Simulation summary

Crystal & Symmetry & System & Method & Work function [eV] \\
\hline
Cu8Ge(110) slab & I4/mmm & 10.7 Å thick film & mBEEF & 4.5 \\
Y3Pt2Ni(001) slab & P21/m & 10.5 Å thick film & GGA-PBEsol & 2.6 \\
Y3AsS2(11-20) slab & P-3m1 & 7.9 Å thick film & r²SCAN & 3.0 \\
Fe7Pt6(10-11) slab & R-3m & 4.1 Å thick film & r²SCAN & 4.8 \\
CaMg5Ga2(100) slab & Immm & 10.1 Å thick film & r²SCAN & 3.4 \\
VPd3Cu2(101) slab & P4/mmm & 13.2 Å thick film & rMS-RPBEl & 4.3 \\
LaScTiIr2(100) slab & I-4m2 & 8.5 Å thick film & TM & 3.3 \\
TaPd2Zn & - & (110) thin film, t ≈ 8 Å, outermost Pd atoms replaced with Pt & GGA-PBEsol & 4.9 \\